Computed values

| crystal | symmetry | theory | result |
|---|---|---|---|
| Bi2Sb2S3 | R-3m, no. 166 | r2SCAN+D3(BJ) | single-crystal elastic constant C44 23.30 GPa; Poisson's ratio (Hill) 0.255 |
| PbGe2Si5 | I-42m, no. 121 | PBEsol | single-crystal elastic constant C44 60.65 GPa; Poisson's ratio (Hill) 0.228; longitudinal wave speed c_L in a polycrystal 5.561 km s⁻¹; isotropic aggregate V_S 3.303 km s⁻¹; Debye temperature (elastic) 384.9 K |
| GeSi10C | P3m1, no. 156 | MACE-MPA-0 (machine-learned potential) | single-crystal elastic constant C44 40.14 GPa; Poisson's ratio (Hill) 0.266; empirically predicted hardness H_V 6.686 GPa; longitudinal wave speed c_L in a polycrystal 7.236 km s⁻¹; isotropic aggregate V_S 4.086 km s⁻¹; Debye temperature (elastic) 506.4 K |
| BaMgGa | P4/nmm, no. 129 | MACE-MPA-0 (machine-learned potential) | single-crystal elastic constant C44 16.57 GPa; Poisson's ratio (Hill) 0.261; longitudinal wave speed c_L in a polycrystal 3.239 km s⁻¹; isotropic aggregate V_S 1.842 km s⁻¹; Debye temperature (elastic) 192.7 K |
| In3Al2P2As3 | R3m, no. 160 | MACE-MPA-0 (machine-learned potential) | single-crystal elastic constant C44 22.19 GPa; Poisson's ratio (Hill) 0.324; empirically predicted hardness H_V 4.042 GPa; longitudinal wave speed c_L in a polycrystal 4.819 km s⁻¹; isotropic aggregate V_S 2.461 km s⁻¹; Debye temperature (elastic) 278.0 K |
| CaMgAgLa | F-43m, no. 216 | r²SCAN | single-crystal elastic constant C44 22.61 GPa; Poisson's ratio (Hill) 0.295; longitudinal wave speed c_L in a polycrystal 3.708 km s⁻¹; isotropic aggregate V_S 2.000 km s⁻¹; Debye temperature (elastic) 217.4 K |
| Ta2ZrWC2 | P3m1 | MACE-MPA-0 (machine-learned potential) | single-crystal elastic constant C44 51.48 GPa; Poisson's ratio (Hill) 0.336; longitudinal wave speed c_L in a polycrystal 4.924 km s⁻¹; isotropic aggregate V_S 2.448 km s⁻¹; Debye temperature (elastic) 339.0 K |
| HgCdSTe | R3m, no. 160 | PBEsol | single-crystal elastic constant C44 11.77 GPa; Poisson's ratio (Hill) 0.366; longitudinal wave speed c_L in a polycrystal 3.156 km s⁻¹; isotropic aggregate V_S 1.450 km s⁻¹; Debye temperature (elastic) 157.3 K |
| Ti2CuAl3 | P3m1, no. 156 | PET-OMat-S (machine-learned potential) | single-crystal elastic constant C44 47.82 GPa; Poisson's ratio (Hill) 0.299; longitudinal wave speed c_L in a polycrystal 6.113 km s⁻¹; isotropic aggregate V_S 3.275 km s⁻¹; Debye temperature (elastic) 433.0 K |
| In2AlNSb2 | P3m1, no. 156 | PET-OMat-S (machine-learned potential) | single-crystal elastic constant C44 16.64 GPa; Poisson's ratio (Hill) 0.358; longitudinal wave speed c_L in a polycrystal 3.522 km s⁻¹; isotropic aggregate V_S 1.656 km s⁻¹; Debye temperature (elastic) 185.6 K |
| Al7P6As | R3m, no. 160 | PET-MAD-S 1.6 (machine-learned potential) | single-crystal elastic constant C44 40.85 GPa; Poisson's ratio (Hill) 0.253; empirically predicted hardness H_V 6.982 GPa; longitudinal wave speed c_L in a polycrystal 7.389 km s⁻¹; isotropic aggregate V_S 4.251 km s⁻¹; Debye temperature (elastic) 510.7 K |
| Ag2GaInS4 | I-4, no. 82 | PET-OMAD-S (machine-learned potential) | single-crystal elastic constant C44 18.50 GPa; Poisson's ratio (Hill) 0.388; longitudinal wave speed c_L in a polycrystal 4.154 km s⁻¹; isotropic aggregate V_S 1.779 km s⁻¹; Debye temperature (elastic) 212.4 K |